amorphous Al2O3 with 7.2 OH per nm², reaction MoF6 → MoF5* + F* at a full inhibitor layer of butylphosphonic acid (bound by BuPO3H2 + OH* → PC4H10O3* + H2O; 5.4 per nm²), less one molecule per cell,, 1.11 nm² cell; r2SCAN+rVV10 (remark: not checked against measurements; a higher saddle may lie on the way; an unconfirmed saddle; one patch of a glass that a learned potential made; the reference layer relaxed to a lower form; the slab has a lower form); shift of the transition-state energy by the inhibitor (inhibited less uninhibited surface, each at its best site): 1.02 eV
bare copper(111), reaction Ru(tmm)(CO)3 → Ru(tmm)(CO)2* + CO* (Ru(tmm)(CO)3 = tricarbonyl(trimethylenemethane)ruthenium) at a full inhibitor layer of 2,2,6,6-tetramethyl-3,5-heptanedione (enol) (bound by Hthd → C11H19O2* + ½ H2; 1.3 per nm²), less one molecule per cell,, slab cell with a surface area of 1.48 nm²; rev-vdW-DF2//r2SCAN+rVV10 (remark: not checked against measurements; an unconfirmed saddle; the inhibitors move aside, over an unknown barrier); shift of the transition-state energy by the inhibitor (inhibited less uninhibited surface, each at its best site): -0.16 eV